Computed values

Q: What does PBE0-D3(BJ)//ωB97X-D3(BJ) give for the gas-phase dissociation AsPhCl2 → AsCl2 + Ph (remark: not checked against measurements)?
A: The bond dissociation energy (BDE) at 0 K is 3.02 eV.

Task: estimate the detailed balance with unit sticking on RPBE//rev-vdW-DF2 result for SiO on tetragonal MoSi2(112) with Si termination (remark: the same calculation in rev-vdW-DF2 missed its lab check on binding energies; the surface itself rearranges).
Answer: log10 of the rate constant for desorption in s⁻¹ at 200 °C -4.0, log10 of the rate constant for desorption in s⁻¹ at 300 °C -0.4 and log10 of the rate constant for desorption in s⁻¹ at 400 °C 2.0